First-principles data

A freestanding sheet of S2 Zr1 (untwisted bilayer, S over a subsurface S site of the other layer) was studied in LDA+SOC, where its ionization potential (IP) equals 6.47 eV.
Within MS2, a sheet of MoS2 (two layers, parallel, S over a hollow) (remark: doubtful) is found to have an ionization potential (IP) of 5.54 eV.
Within PBE+D3(BJ), a freestanding sheet of Mo1 Te2 (bilayer, 180° twist, Te above a hollow site) is found to have an ionization potential (IP) of 4.80 eV.
A freestanding sheet of H1 Si3 (bilayer, 180° twist, H above a hollow site) was studied in rev-vdW-DF2, where its ionization potential (IP) equals 4.80 eV.